Ta2GaC (0001) (P6_3/mmc)/MoTe2 (0001) (P6_3/mmc) interface / r2SCAN+rVV10 / shortest interatomic distance across the interface: 2.84 Å / potential step due to the interface dipole: 0.73 eV
largely disordered Y3Rh/amorphous ZrO2 interface, with 7 interfacial O atoms per nm² / DFT-r2SCAN (remark: a learned potential made the glass; this method failed its lab check) / eWF: 3.549 eV